DFT results

K2TlTeS (space group P21/m)
functional: r2SCAN+rVV10
interband part of Im ε(ω) at a photon energy of 3 eV: 3.9
interband part of Im ε(ω) at a photon energy of 5 eV: 6.7

Sr2Pt3Zn5 (space group Ibam)
functional: r2SCAN
interband part of Im ε(ω) at a photon energy of 0.5 eV: 95
interband part of Im ε(ω) at a photon energy of 0.75 eV: 47
interband part of Im ε(ω) at a photon energy of 1 eV: 39
interband part of Im ε(ω) at a photon energy of 1.25 eV: 27
interband part of Im ε(ω) at a photon energy of 1.5 eV: 24
interband part of Im ε(ω) at a photon energy of 2 eV: 15

Ru2SiTi (space group P4/mmm, No. 123)
functional: r2SCAN
interband part of Im ε(ω) at a photon energy of 0.5 eV: 1.2
interband part of Im ε(ω) at a photon energy of 0.75 eV: 2.7
interband part of Im ε(ω) at a photon energy of 1 eV: 12
interband part of Im ε(ω) at a photon energy of 1.25 eV: 25
interband part of Im ε(ω) at a photon energy of 1.5 eV: 24
interband part of Im ε(ω) at a photon energy of 2 eV: 22

Ga4InZn2 (space group Immm, No. 71)
functional: r2SCAN
interband part of Im ε(ω) at a photon energy of 3 eV: 8.6
interband part of Im ε(ω) at a photon energy of 5 eV: 1.7

CuPt2 (space group Cmcm, No. 63)
functional: r2SCAN
interband part of Im ε(ω) at a photon energy of 3 eV: 12
interband part of Im ε(ω) at a photon energy of 5 eV: 4.9

Th2RuPt3Si4 (space group P-4m2)
functional: r2SCAN
interband part of Im ε(ω) at a photon energy of 0.5 eV: 39
interband part of Im ε(ω) at a photon energy of 0.75 eV: 17
interband part of Im ε(ω) at a photon energy of 1 eV: 13
interband part of Im ε(ω) at a photon energy of 1.25 eV: 18
interband part of Im ε(ω) at a photon energy of 1.5 eV: 18
interband part of Im ε(ω) at a photon energy of 2 eV: 21

Ba2HfS6V (space group Fm-3m, No. 225)
functional: r2SCAN
interband part of Im ε(ω) at a photon energy of 3 eV: 7.7
interband part of Im ε(ω) at a photon energy of 5 eV: 4.5

AuPd3Te6 (space group R3, No. 146)
functional: r2SCAN+rVV10
interband part of Im ε(ω) at a photon energy of 3 eV: 7.2
interband part of Im ε(ω) at a photon energy of 5 eV: 5.1

CuSiTa (space group Pnma, No. 62)
functional: r2SCAN
interband part of Im ε(ω) at a photon energy of 3 eV: 16
interband part of Im ε(ω) at a photon energy of 5 eV: 11

La2Pt5Zn3 (space group Ibam, No. 72)
functional: r2SCAN
interband part of Im ε(ω) at a photon energy of 0.5 eV: 59
interband part of Im ε(ω) at a photon energy of 0.75 eV: 52
interband part of Im ε(ω) at a photon energy of 1 eV: 45
interband part of Im ε(ω) at a photon energy of 1.25 eV: 30
interband part of Im ε(ω) at a photon energy of 1.5 eV: 27
interband part of Im ε(ω) at a photon energy of 2 eV: 21

La4Pt3 (space group R-3c, No. 167)
functional: r2SCAN
interband part of Im ε(ω) at a photon energy of 0.5 eV: 72
interband part of Im ε(ω) at a photon energy of 0.75 eV: 45
interband part of Im ε(ω) at a photon energy of 1 eV: 43
interband part of Im ε(ω) at a photon energy of 1.25 eV: 36
interband part of Im ε(ω) at a photon energy of 1.5 eV: 24
interband part of Im ε(ω) at a photon energy of 2 eV: 14

BaIrLa2Sr (space group P4/mmm, No. 123)
functional: r2SCAN
interband part of Im ε(ω) at a photon energy of 3 eV: 8.4
interband part of Im ε(ω) at a photon energy of 5 eV: 3.7

Ga3RhY2 (space group Cm, No. 8)
functional: r2SCAN
interband part of Im ε(ω) at a photon energy of 0.5 eV: 48
interband part of Im ε(ω) at a photon energy of 0.75 eV: 39
interband part of Im ε(ω) at a photon energy of 1 eV: 38
interband part of Im ε(ω) at a photon energy of 1.25 eV: 28
interband part of Im ε(ω) at a photon energy of 1.5 eV: 22
interband part of Im ε(ω) at a photon energy of 2 eV: 18

Ta2VCo9 (space group P4/mmm)
functional: r2SCAN
interband part of Im ε(ω) at a photon energy of 0.5 eV: 27
interband part of Im ε(ω) at a photon energy of 0.75 eV: 26
interband part of Im ε(ω) at a photon energy of 1 eV: 25
interband part of Im ε(ω) at a photon energy of 1.25 eV: 35
interband part of Im ε(ω) at a photon energy of 1.5 eV: 44
interband part of Im ε(ω) at a photon energy of 2 eV: 46

Cu5Ga7La (space group Imm2, No. 44)
functional: r2SCAN
interband part of Im ε(ω) at a photon energy of 3 eV: 15
interband part of Im ε(ω) at a photon energy of 5 eV: 8.6

AuRhTi (space group Cmcm, No. 63)
functional: r2SCAN
interband part of Im ε(ω) at a photon energy of 3 eV: 20
interband part of Im ε(ω) at a photon energy of 5 eV: 8.6